DFT results

Compound, Symmetry, Functional, CBM effective mass [mₑ]
Cs2Rb2TeSe, Imma, DFT (PBEsol), 0.31
Pb2CdSe3, P-3m1, r2SCAN meta-GGA, 0.23